Calculated properties

The etch step (*Ge)Ge(OH)3 + H2O(g) → *GeH + Ge(OH)4(g) (H2O breaking the last Ge-Ge back bond; once the site has reacted with 2 H2O) on H-covered Ge(111) with one adatom bound to each topmost Ge (1.25 nm² slab model) was studied in HSE06-D3(BJ)//r2SCAN+rVV10 (remark: not checked against measurements; may include the relief of strain in an etched pit), where its overall reaction energy (isolated reactants to isolated products) equals 0.09 eV, its relative energy of the adsorbed product state (separated reactants = 0) equals -0.38 eV and its E_des of the gaseous product equals 0.46 eV. The reaction O-H* + MoOCl4 → O-MoOCl3* + HCl (first ligand exchange) on hydroxylated (1̄11) surface of monoclinic HfO₂, bearing 2.3 terminal and 2.3 bridging OH groups per square nanometre (lateral cell area of 1.31 nm²) was studied in ωB97M-V//r2SCAN+rVV10 (remark: not checked against measurements; a surface atom is also pulled from its site), where its reaction energy ΔE, separated reactants → separated products, at the most favorable site found equals -2.09 eV.